First-principles data

At the PBEsol level, a 2H-copper gallium oxide(11-20) slab (4.5 Å thin film) shows an ionisation energy of 4.8 eV.
According to PBE, ordered Mg0.5Zn0.5GeO3 in C2/c has a m_e* of 0.31 m_e.
According to PET-OMat-S (machine-learned potential), MnSiSb2 in P3m1 has a minimum optical phonon frequency ω_min at the Γ point (imaginary modes negative) of 20.99 cm-1.
At the PET-OMat-S (machine-learned potential) level, RuCoAl2 in P2_1 shows a volume of 13 Å3/atom.
At the PBE level, the (001) surface of Pt2Mo-type VNi2 in Immm (15.0 Å film) (remark: doubtful: it includes the strain energy of another functional's geometry) shows a specific surface energy of 2.9 J m-2.
According to rev-vdW-DF2, a sheet of MoO3-II in P21/m (2 layers) has a m_e* of 0.61 m_e.
According to r²SCAN, a WRuO4(010) slab in Cmmm (6.8 Å thin film) has an electron work function of 5.5 eV.
At the PBE level, ordered Al0.75In0.25N in P3m1 shows a volume of 12 Å3/atom.
According to r²SCAN, a neutral O vacancy (6-fold site) in Na2Zn2O3 in P21/c (28-atom cell, from the pure elements) has a defect formation enthalpy ΔH_f of 4.3 eV.
At the r²SCAN level, the (010) facet of molybdenum diphosphide (MoP2) in Cmc2_1 (5.6 Å thin film) shows an electron work function of 5.0 eV.
At the r²SCAN level, ordered ZrSi0.5Ge1.5 in Cm (remark: doubtful: it includes the strain energy of another functional's geometry) shows an E_f of -0.6 eV atom⁻¹.
According to PET-OMat-S+D3(BJ) (machine-learned potential), BiSbSe2Te in R3m has a volume of 29 Å3/atom.
At the PBE level, the (010) surface of NbW2 in Cmmm (6.8 Å film) shows a N(E) within ~0.2 eV of E_F of 0.934 states/eV per atom.
At the LDA level, an AlInGaPSb2(110) slab in C222_1 (17.2 Å thin film) (remark: doubtful: it includes the strain energy of another functional's geometry) shows a specific surface energy of 0.7 J m-2.
According to PBEsol, ScInO3 in R32 has a m_e* of 0.34 m_e.
According to LDA, the (010) facet of sinoite (disilicon dinitride oxide) (8.2 Å thin film) has a mean nearest-neighbor separation of 1.641 Å, a film thickness t from the outermost nuclear positions of 6.917 Å and a min. internuclear distance of 1.603 Å.